Calculated properties

An N atom (bonded to 3 C, and to Si of the surface) of intact adsorbed NMe3 on dehydrated a-SiO2 surface carrying free OH groups (1.4 per nm²) alongside strained, exposed Si atoms (θ = 0.69 nm⁻²) was studied in PBEsol ΔSCF on r2SCAN+rVV10 geometries (remark: its lab check passed, but had no case like this; one small patch, and a learned potential made the glass; the surface is metastable, as it has a lower form), where its core-level N 1s binding energy (from the vacuum level of the adsorbate-free surface, calibrated to one measured line) equals 407.42 eV. Within r2SCAN ΔSCF on r2SCAN+rVV10 geometries, a surface N atom (bonded to 2 Si, and to Si of the adsorbate; 0.2 Å below the adsorbate-free surface's top heavy atom) beside intact adsorbed SiCl4 on bare (0001)-oriented β-Si3N4 surface (θ = 0.67 nm⁻²) (remark: its lab check passed, but had no case like this; the surface is metastable, as it has a lower form; at best metastable, as a reacted form is lower) is found to have a core-level N 1s binding energy (from the vacuum level of the adsorbate-free surface, calibrated to one measured line) of 403.74 eV, a core-level N 1s binding-energy shift (relative to the substrate's own line) of 1.10 eV, an initial-state part of the N 1s shift (relative to the substrate's own line) of 1.07 eV and a final-state (screening) part of the N 1s shift (relative to the substrate's own line) of 0.03 eV.